First-principles data

Within ωB97X-D3(BJ), gaseous InBrI (name: bromoiodoindium) is found to have a In-Br distance of 2.476 Å, a In-I distance of 2.647 Å and a Br-In-I angle of 120 degrees.
Within PBE0-D3(BJ), gaseous InBr3(C2H4) is found to have a In-Br distance (centre to ligand) of 2.462 Å, a In-C distance (centre to ligand) of 2.758 Å, an intrinsic atomic orbital charge on the central In of 0.79 e and a Bader charge on the central In of 1.44 e.
gaseous InBr3 was studied in PBE0-D3(BJ), where its In-Br distance (centre to ligand) equals 2.436 Å, its intrinsic atomic orbital charge on the central In equals 0.81 e and its Bader charge on the central In equals 1.43 e.
Within PBE0-D3(BJ), gaseous InBr3(NMe3) is found to have a In-Br distance (centre to ligand) of 2.478 Å, a In-N distance (centre to ligand) of 2.292 Å, an intrinsic atomic orbital charge on the central In of 0.76 e and a Bader charge on the central In of 1.49 e.